Computed values

tetragonal Bi2GaLa7N2 [I4/mmm]; r2SCAN+rVV10; mean Bader effective charge QB of La 1.28 e; mean Bader effective charge QB of Ga -1.84 e; mean Bader effective charge QB of Bi -1.74 e; mean Bader effective charge QB of N -1.82 e
rhombohedral Al9Y2La [R-3m]; r²SCAN; mean Bader effective charge QB of La 1.19 e; mean Bader effective charge QB of Y 1.40 e; mean Bader effective charge QB of Al -0.44 e
hexagonal BiAu2La [P63/mmc]; r2SCAN+rVV10; bulk elastic modulus 85 GPa
monoclinic Ga5WTi6 [C2/m]; r²SCAN; ⟨V_Bader⟩(Ti) 11.5 Å^3; ⟨V_Bader⟩(W) 23.0 Å^3; ⟨V_Bader⟩(Ga) 19.0 Å^3
PbRhIO6 [P312]; r²SCAN; formation energy -0.77 eV per atom
hexagonal TlPtLa [P-62m]; r²SCAN; absorption cross section per unit volume of a small sphere in water from 400 to 700 nm 17 μm²/μm³; absorption cross section per unit volume of a small sphere in water from 700 to 1350 nm 5.2 μm²/μm³
tetragonal ordered AuIn1.5Ga0.5 [P-4m2]; r²SCAN; R(450 nm) 79 %; R(550 nm) 72 %; R(633 nm) 67 %; R(650 nm) 66 %
hexagonal AuSrP [P-6m2]; HSE06; theoretical E_gap with SO coupling 0.00 eV